DFT results

H_i close to the Si(001)–HfO2 boundary, 0.8 Å into the amorphous HfO2 from interface 2, the lower (001) face of Si against HfO2, bonded to 1 O at charge +1, bonded to 2 Hf at charge -1 / HISS (remark: one site in one model; its depth differs with its charge; the same calculation in HSE06 missed its lab check) / +1/-1 CTL with respect to the VBM of Si 1.06 eV
a-In-Ga-O (cation ratio In:Ga = 1:2), O atom (bonded to 1 In and 2 Ga; 3.44 Å from the defect) at an O vacancy (charge 0; the missing O was bonded to 2 In and 1 Ga; nearest metals In at 1.6 Å, Ga at 1.8 Å, In at 2.7 Å, Ga at 3.0 Å and Ga at 3.3 Å) / DFT-r2SCAN (remark: such values missed their lab check; a learned potential made the glass) / NQCC C_Q for ¹⁷O 5.53 MHz / electric field gradient asymmetry parameter 0.77
amorphous SiOₓ with x = 1.5 (modelled as Si44O66), reaction Si-O + H2 → Si-H + H-O of one molecule with one Si-O bond, at one 1.66 Å bond picked for a low transition state, with the attacked Si bonded to 3 O and 1 Si, and the leaving O to 2 Si at an angle of 121° to the bond / transition-state theory on r2SCAN+rVV10 (remark: not checked against measurements; the glass is a bond-switching model; no tunnelling or back reaction) / log10 prefactor (s⁻¹, incl. ZPE term, 900 °C) 11.1
amorphous indium gallium zinc oxide with an atomic ratio of In:Ga:Zn = 10:1:1, O atom (bonded to 3 In and 1 Zn; 3.89 Å from the defect) at an O vacancy holding one H (charge -1; as H on metal; the missing O was bonded to 3 In and 1 Zn; nearest metals In at 2.1 Å, In at 2.1 Å, Zn at 2.2 Å, In at 2.6 Å and Zn at 3.7 Å) / HSE06 on r2SCAN geometries (remark: such values missed their lab check; a learned potential made the glass; it may ionize in a larger cell; metals trap two of the electrons, and in HSE06 such forms are almost never as stable as charge +1) / NQCC C_Q for ¹⁷O 3.39 MHz
bixbyite indium(III) oxide in Ia-3, gadolinium-for-indium substitution, In position of site symmetry C2, charge state 0, defect density 1E20/cm³ / PBEsol (partly with r2SCAN force constants) + T-matrix and Boltzmann transport (remark: the same calculation in r2SCAN missed its lab check) / ⟨τph-def⁻¹⟩ at 0.5 THz 0.0073 ns⁻¹ / ⟨τph-def⁻¹⟩ at 1 THz 0.14 ns⁻¹ / ⟨τph-def⁻¹⟩ at 1.5 THz 0.96 ns⁻¹ / ⟨τph-def⁻¹⟩ at 2 THz 5.8 ns⁻¹ / ⟨τph-def⁻¹⟩ at 3 THz 29 ns⁻¹ / ⟨τph-def⁻¹⟩ at 4 THz 24 ns⁻¹
a-In-Ga-O (cation ratio In:Ga = 2:1), O atom (bonded to 2 In and 1 Ga; 3.31 Å from the defect) at interstitial H (charge -1; as a hydroxyl; nearest metals In at 2.5 Å, In at 2.6 Å, In at 2.7 Å, Ga at 2.8 Å and Ga at 3.1 Å) / DFT-r2SCAN (remark: such values missed their lab check; a learned potential made the glass; metals trap two of the electrons, and in HSE06 such forms are almost never as stable as charge +1; includes a lasting rearrangement of the glass) / NQCC C_Q for ¹⁷O 5.66 MHz / electric field gradient asymmetry parameter 0.67
monoclinic ZrO2 in P21/c, Mg on Zr's site next to Ta on Zr's site, charge -2, spin 1/2, about C1 symmetry / DD-PBE0 on HSE06 geometries / net spin magnetization summed over all Mg sites 0.00 electrons / net spin magnetization summed over all O sites 0.24 electrons / net spin magnetization summed over all Ta sites 0.62 electrons / net spin magnetization summed over all Zr sites 0.13 electrons
(01-12) surface of α-AlF3 at its hexacoordinate site, ligand transfer F* + In(CH3)3 → CH3* + InF(CH3)2, which hands CH3 to a top Al atom (originally bonded to 6 F), surface unit cell of 1.92 nm² / r2SCAN+rVV10 / interatomic C-Al distance in the activated complex (bond made by the reaction) 2.48 angstrom / interatomic In-F distance in the activated complex (bond made by the reaction) 2.27 angstrom / r(In-C) at the TS, bond broken 2.29 angstrom / r(F-Al) at the TS, bond broken 1.76 angstrom / minimum possible magnitude of the TS imaginary frequency 163 cm^-1
beta-gallium(III) oxide in C2/m, complex of a zinc-for-gallium substitution and a magnesium-for-gallium substitution, charge -1, spin 1/2, on the Ga site with 4 O at a mean 1.84 Å and the Ga site with 6 O at a mean 2.00 Å, about C1 symmetry, nucleus: Ga with 4 O at 1.83 to 1.87 Å, 3.36 Å from the atom with the most spin / DFT-HSE06 / CQ(⁶⁹Ga) -17.8 MHz / asymmetry parameter η 0.68 / N↑ − N↓ in the atom's Voronoi cell -0.002 electrons / net s-electron spin within the atom's projector augmented-wave sphere -0.001 electrons / spin-up minus spin-down p occupation in the atom's PAW sphere -0.002 electrons / Nd↑ − Nd↓ in the atom's PAW sphere 0.001 electrons
hydrolytic Si–N scission by the acid H3O⁺(aq) in a SiF3-NHSiH3 cluster representing silicon nitride, explicit solvation by 2 further H2O, 1 mol dm⁻³ etchant, associative mechanism as an alternative to the lowest route found / LC-ωPBE-D3(BJ)/SMD//B3LYP-D4 (remark: this method missed its lab check; ωB97M-V's Si-N barriers are far below those from measured etch rates) / effective activation Gibbs energy at 25 °C (maximum rise above the lowest preceding minimum, reactants included) 56.6 kJ/mol
gaseous Zr(tBu)(OMe)3⁺, doublet, cation of: (tert-butyl)trimethoxozirconium / ωB97X-D3(BJ) / zero point energy (ZPE) 6.654 eV
missing Si atom near the Al2O3/4H-SiC(0001) interface, 5.9 Å into 4H-SiC from interface 1 (Si face, (0001), 4H-SiC/Al2O3), site bonded to 4 C / DFT-HSE06 (remark: one site in one model; the defect moves or rebonds away from this site; this method missed its lab check) / C-13 A_iso for the atom with the most unpaired spin in the +1 charge state 119.4 MHz
zincblende indium(III) phosphide, manganese-for-indium substitution, minimum-energy configuration at every charge state / DD-r2SCAN / lowest eigenvalue of the elastic dipole tensor in charge state 0 (positive for lattice expansion) -6.3 eV / intermediate principal elastic dipole component, charge 0 (sign convention: positive = expansive) -2.3 eV / P1 in the 0 charge state (elastic dipole principal values ordered P1 ≥ P2 ≥ P3, positive for dilatation of the crystal) -2.3 eV
clean W(110), band of the C-H stretch of CH bonded to two C and W (the 2nd highest in wavenumber of 3 such; one mode per cell) at the reacting site after the step aniline → NHPh* + H* (aniline dissociates at a bond to H), 1.1 nm² supercell / DFT-PBEsol (remark: the product may have lower forms) / mean internuclear distance r of the bonds taking part in the stretch 1.097 angstrom
clean (1-102) face of α-phase Al2O3, etch step CHF3(g) → CHF2 (on 1 Al and 1 O) + F (on 1 Al) (CHF3 breaking its C-F bond), 1.22 nm² supercell / rev-vdW-DF2//r2SCAN+rVV10 (remark: not checked against measurements) / energy barrier from the adsorbed reactants to the transition state 1.30 eV / saddle-point energy relative to the separated-reactant asymptote 0.68 eV / reverse activation barrier 2.40 eV / overall activation energy (maximum energy increase from any state to any subsequent state) 1.30 eV
MgO(100) (clean surface), C atom (in a molecule with no bond to the surface; bonded to 2 H and 2 C; one of 2 alike) of intact adsorbed Ru(EtCp)2, adsorption density 0.71 nm⁻² / r2SCAN ΔSCF on r2SCAN+rVV10 geometries (remark: its lab check passed, but had no case like this) / EB(C 1s) (adsorbate-free surface E_vac = 0, calibrated to one experimental line) 289.86 eV
alpha-quartz silicon dioxide, complex of an interstitial hydrogen atom and a vacant silicon site, M_tot = 2 μ_B at q = +1, M_tot = 1 μ_B at q = 0 / DD-r2SCAN (remark: one vibration describes it poorly; such barriers missed their lab check, and real ones can be far lower) / classical electron capture barrier at charge +1 from the configuration coordinate diagram 2.31 eV / Marcus barrier height for electron trapping at the defect with charge +1 0.54 eV / classical hole capture barrier at charge 0 from the configuration coordinate diagram 0.41 eV / ΔEb for h⁺ capture (Marcus), initial charge state 0 0.01 eV
monoclinic hafnia, technetium-for-hafnium substitution, charge -2, spin 1/2, about C1 symmetry, nucleus: O with 2 Hf at 2.00 to 2.03 Å and 1 Tc at 2.07 Å, 2.07 Å from the atom with the most spin / r2SCAN on HSE06 geometries (remark: in a test radical the isotropic part was over 25% off the all-electron value) / ¹⁷O isotropic hyperfine coupling constant -0.23 MHz / electron–nuclear dipolar coupling constant T for ¹⁷O (A∥ = A_iso + 2T) -4.25 MHz
O_i close to the Si(001)–Si4O5N2 boundary, 0.5 Å into the amorphous Si4O5N2 from interface 1, bonded to 2 Si at charge 0 / HISS (remark: one site in one model; shallow levels aren't counted; the defect moves or rebonds away from this site) / equilibrium charge state for any Fermi level position in the Si gap 0.00 e
a-In-Ga-O (cation ratio In:Ga = 1:1), O atom (bonded to 1 In and 2 Ga; 2.91 Å from the defect) at an O vacancy holding one H (charge +1; as H on metal; the missing O was bonded to 2 In and 2 Ga; nearest metals Ga at 1.6 Å, In at 2.2 Å, In at 2.3 Å, Ga at 2.6 Å and Ga at 3.6 Å) / LAK on r2SCAN geometries (remark: such values missed their lab check; a learned potential made the glass) / NQCC C_Q for ¹⁷O 5.66 MHz
amorphous indium gallium zinc oxide with an atomic ratio of In:Ga:Zn = 4:1:1, O atom (bonded to 3 In at 2.05 to 2.22 Å), melt-quench model no. 7, without defects / r2SCAN with semicore states (remark: such values missed their lab check; a learned potential made the glass) / NQCC C_Q for ¹⁷O 5.68 MHz
an extra He atom in amorphous Ru50Ta50, in one cell, at the highest saddle of the easiest endless path, with nearby atoms Ta 1.97, Ta 2.08, Ta 2.09, Ta 2.52 Å away / DFT-r2SCAN (remark: a learned potential made the glass) / Bader charge on He -0.17 e / approx. partial volume V_He 5.7 Å³ / max. host atom displacement (Ru moves most) 0.42 angstrom
GaAl7N8 in Cm, Re on Ga's site, an ordered alloy / DD-RSH-CAM / maximum stable charge state 4 e
dissociation of adsorbed CHCH2NH2 into adsorbed CCH2NH2 and H on the Co/Si-terminated CoSi2(110) surface / rev-vdW-DF2 (remark: this method missed its lab check; a much lower path may exist) / transition-state energy relative to the adsorbed reactant 1.45 eV